Simulation summary

crystal & case & functional & remark & shortest Cl_ads–Ir_surf bond distance [angstrom] \\
\hline
SiMeCl3 adsorbed on Ir(111), with a quarter layer of O in fcc hollows (2×2) & coverage 0.98 per nm², intact & rev-vdW-DF2 & at best metastable, as a reacted form is lower in r2SCAN+rVV10 & 2.68 \\